Computed values

A C atom (in C4H10Ga; bonded to 3 H and C; C-C 1.54 Å) of reacted GaEt3 (split into C4H10Ga (on Al and O) and C2H5 (on Al)) on pristine (0001) facet of α-phase Al₂O₃ (coverage 0.73 per nm²) was studied in r2SCAN+rVV10 (remark: other products may be lower), where its carbon–hydrogen bond length equals 1.09 Å and its height relative to the topmost heavy atom of the surface before adsorption equals 3.1 Å.

Within r2SCAN+rVV10, a C atom (bonded to H, 2 C and Hf; one of 5 alike) of intact adsorbed HfCp(NMe2)3 on pristine Ir(111) (coverage 0.98 per nm²) is found to have a carbon–hydrogen bond length of 1.08 Å, a min. C-C bond distance of 1.40 Å, a largest bond length d(C–C) of 1.42 Å, a carbon–hafnium bond length of 2.63 Å and a height relative to the topmost heavy atom of the surface before adsorption of 5.1 Å.

Within r2SCAN+rVV10, a C atom (bonded to H and 2 C, and to 2 Ru of the surface) of intact adsorbed 3-hexyne on Ru(0001), with a full layer of H in fcc hollows (coverage 0.99 per nm²) (remark: at best metastable, as a reacted form is lower; a bond of the surface opens) is found to have a carbon–hydrogen bond length of 1.13 Å, a min. C-C bond distance of 1.40 Å, a largest bond length d(C–C) of 1.52 Å, a shortest adsorbate–surface C–Ru distance of 2.25 Å, a d_max(C–Ru_surf) of 2.52 Å and a height relative to the topmost heavy atom of the surface before adsorption of 2.1 Å.

Within r2SCAN+rVV10, a C atom (in C6H17HfN2O; bonded to 2 H, N and C; one of 2 alike) of the adsorbed product of the step O-Hf(NEtMe)3* + H2O → O-Hf(NEtMe)2(OH)* + HNEtMe (earlier: Hf(NEtMe)4 binds at O-H and loses NEtMe as HNEtMe) on hydroxylated (-111) surface of monoclinic HfO₂ with 2.3 terminal and 2.3 bridging OH groups per nm² (coverage 0.76 per nm²) (remark: the product may have lower forms) is found to have a carbon–hydrogen bond length of 1.10 Å, a carbon–nitrogen bond length of 1.46 Å, a C-C bond distance of 1.53 Å and a height relative to the topmost heavy atom of the surface before adsorption of 3.4 Å.